Computed values

[r2SCAN+rVV10] polar orthorhombic (Pca21) Hf0.5Zr0.5O2, (101) film at -3% biaxial strain, one quasi-random Hf16Zr16O64 cell, uniform polarization reversal through the tetragonal structure: mean travel of the anions relative to the cations = 0.615 Å, effective charge of an anion over its travel = -1.98 e
[r2SCAN+rVV10] wurtzite AlN alloyed with Ca and Si at 16.7% and 16.7% of the cation sites, respectively, (0001) epitaxial film, biaxial strain of 0%, alloy modelled by one Al32Ca8Si8N48 SQS, spatially uniform P reversal passing through hexagonal BN-like layers: mean travel of the anions relative to the cations = 1.180 Å, effective charge of an anion over its travel = -3.00 e
[r2SCAN+rVV10] Pca2₁ HfO2 with Ba on 3.12% and Mo on 3.12% of the cation sites, σ = 0, Hf30BaMoO64 SQS (one configuration), homogeneous P reversal through P4_2/nmc: mean travel of the anions relative to the cations = 0.567 Å, effective charge of an anion over its travel = -1.94 e
[r2SCAN+rVV10] polar orthorhombic (Pca21) HfO2 with Sc on 12.5% of the cation sites and Mo on 6.25% of the cation sites, stress-free, one quasi-random Hf26Sc4Mo2O64 cell, uniform polarization reversal with the polar and spacer layers swapping roles: mean travel of the anions relative to the cations = 0.525 Å, effective charge of an anion over its travel = -1.94 e
[r2SCAN+rVV10] wurtzite ZnO alloyed with Be at 25% of the cation sites, (0001) epitaxial film, biaxial strain of +2%, alloy modelled by one Zn36Be12O48 SQS, spatially uniform P reversal passing through hexagonal BN-like layers: mean travel of the anions relative to the cations = 1.085 Å, effective charge of an anion over its travel = -2.04 e
[r2SCAN+rVV10] polar orthorhombic ZrO2 (space group Pca2_1) with 6.25% of the cations replaced by V and 3.12% of the anions replaced by N, zero stress, single Zr30V2O62N2 SQS cell, homogeneous polarization switching with polar and spacer layers interchanged: mean travel of the anions relative to the cations = 0.489 Å, effective charge of an anion over its travel = -1.96 e
[r2SCAN+rVV10] Sr-doped polar orthorhombic (Pca2_1) Hf0.5Zr0.5O2 with Sr on 3.12% of cation sites, compensating vacancies on 1.56% and uncompensated vacancies on 1.56% of the O sites, σ = 0, Zr16Hf15SrO62 SQS (one configuration), homogeneous P reversal through P4_2/nmc: mean travel of the anions relative to the cations = 0.525 Å, effective charge of an anion over its travel = -1.98 e
[r2SCAN+rVV10] Pca2₁ HfO2 with La on 9.38% and V on 9.38% of the cation sites, zero stress, single Hf26La3V3O64 SQS cell, homogeneous polarization switching with polar and spacer layers interchanged (remark: the polar phase is strongly distorted): mean travel of the anions relative to the cations = 0.449 Å, effective charge of an anion over its travel = -1.94 e
[r2SCAN+rVV10] polar orthorhombic (Pca21) Hf0.5Zr0.5O2 with Lu on 6.25% of the cation sites and compensating vacancies on 1.56% of the O sites, (111) film at -2% biaxial strain, one quasi-random Hf15Zr15Lu2O63 cell, uniform polarization reversal with oxygen crossing the cation planes, through Pbcm: mean travel of the anions relative to the cations = 0.680 Å, effective charge of an anion over its travel = -2.02 e
[r2SCAN+rVV10] Er-substituted polar orthorhombic ZrO2 with Er on 6.25% of cation sites and 1.56% of the O sites vacant to compensate it, film orientation (001), biaxial strain +2%, one Zr30Er2O63 SQS, switching path: uniform, via Pbcm, oxygen through the cation planes: mean travel of the anions relative to the cations = 0.746 Å, effective charge of an anion over its travel = -2.07 e
[r2SCAN+rVV10] Zn-substituted polar orthorhombic Hf0.5Zr0.5O2 with Zn on 3.12% of cation sites and 1.56% of the O sites vacant to compensate it, film orientation (001), biaxial strain +2%, one Zr16Hf15ZnO63 SQS, switching path: uniform, via Pbcm, oxygen through the cation planes: mean travel of the anions relative to the cations = 0.741 Å, effective charge of an anion over its travel = -2.06 e
[r2SCAN+rVV10] Y-substituted polar orthorhombic HfO2 with Y on 6.25% of cation sites and 1.56% of the O sites vacant to compensate it, film orientation (111), biaxial strain +1%, one Hf30Y2O63 SQS, switching path: uniform, via Pbcm, oxygen through the cation planes: mean travel of the anions relative to the cations = 0.726 Å, effective charge of an anion over its travel = -2.03 e
[r2SCAN+rVV10] wurtzite GaN alloyed with Be and Si at 12.5% and 12.5% of the cation sites, respectively, zero stress, single Ga36Be6Si6N48 SQS, homogeneous polarization switching via the nonpolar h-BN-like phase: mean travel of the anions relative to the cations = 1.239 Å, effective charge of an anion over its travel = -2.98 e
[r2SCAN+rVV10] Pr-substituted polar orthorhombic ZrO2 with Pr on 6.25% of cation sites and 1.56% of the O sites vacant to compensate it, zero external stress, single Zr30Pr2O63 SQS cell, concerted ferroelectric switching by O migration across the cation layers via Pbcm: mean travel of the anions relative to the cations = 0.708 Å, effective charge of an anion over its travel = -2.02 e
[r2SCAN+rVV10] Ba-substituted polar orthorhombic HfO2 with Ba on 6.25% of cation sites and 3.12% of the O sites vacant to compensate it, film orientation (111), biaxial strain -2%, one Hf30Ba2O62 SQS, switching path: uniform, via Pbcm, oxygen through the cation planes: mean travel of the anions relative to the cations = 0.603 Å, effective charge of an anion over its travel = -2.06 e
[r2SCAN+rVV10] o-ZrO2 (Pca2₁, polar), (011) film at +3% in-plane biaxial strain, single-domain switching, cross-plane oxygen motion through Pbcm: mean travel of the anions relative to the cations = 0.783 Å, effective charge of an anion over its travel = -2.05 e
[r2SCAN+rVV10] wurtzite GaN alloyed with Ca and Zr at 8.33% and 8.33% of the cation sites, respectively, (0001) epitaxial film, biaxial strain of -2%, alloy modelled by one Ga40Ca4Zr4N48 SQS, spatially uniform P reversal passing through hexagonal BN-like layers: mean travel of the anions relative to the cations = 1.328 Å, effective charge of an anion over its travel = -2.92 e
[r2SCAN+rVV10] polar orthorhombic Hf0.5Zr0.5O2 (space group Pca2_1) with 6.25% of the cations replaced by Al and 3.12% of the anions replaced by H, zero external stress, single Hf15Zr15Al2O62H2 SQS cell, concerted ferroelectric switching by O migration across the cation layers via Pbcm: mean travel of the anions relative to the cations = 0.767 Å, effective charge of an anion over its travel = -1.99 e
[r2SCAN+rVV10] wurtzite GaN with Be on 4.17% of the cation sites and Ti on 4.17% of the cation sites, stress-free, one quasi-random Ga44Be2Ti2N48 cell, uniform polarization reversal through the layered hexagonal structure: mean travel of the anions relative to the cations = 1.265 Å, effective charge of an anion over its travel = -2.97 e
[r2SCAN+rVV10] Nd-substituted polar orthorhombic ZrO2 with Nd on 6.25% of cation sites and 1.56% of the O sites vacant to compensate it, biaxially strained (-2%) (111) film, single Zr30Nd2O63 SQS, coherent polarization reversal by exchange of the polar and nonpolar spacer layers: mean travel of the anions relative to the cations = 0.547 Å, effective charge of an anion over its travel = -1.98 e
[r2SCAN+rVV10] wurtzite-type Zn0.67Mg0.33O containing 2.08 at.% substitutional sulfur on an anion basis, zero stress, single Zn32Mg16O47S SQS, homogeneous polarization switching via the nonpolar h-BN-like phase: mean travel of the anions relative to the cations = 1.201 Å, effective charge of an anion over its travel = -2.00 e
[r2SCAN+rVV10] wurtzite-type GaN containing 4.17 at.% substitutional arsenic on an anion basis, stress-free Ga48N46As2 supercell, coherent polarization reversal via the layered hexagonal structure: mean travel of the anions relative to the cations = 1.287 Å, effective charge of an anion over its travel = -2.96 e
[r2SCAN+rVV10] polar orthorhombic (Pca21) ZrO2 with Lu on 6.25% of the cation sites and compensating vacancies on 1.56% of the O sites, (111) film at +2% biaxial strain, one quasi-random Zr30Lu2O63 cell, uniform polarization reversal with oxygen crossing the cation planes, through Pbcm: mean travel of the anions relative to the cations = 0.773 Å, effective charge of an anion over its travel = -2.01 e
[r2SCAN+rVV10] Tm-substituted polar orthorhombic Hf0.5Zr0.5O2 with Tm on 12.5% of cation sites and 3.12% of the O sites vacant to compensate it, zero external stress, single Hf14Zr14Tm4O62 SQS cell, concerted ferroelectric switching by O migration across the cation layers via Pbcm: mean travel of the anions relative to the cations = 0.771 Å, effective charge of an anion over its travel = -2.01 e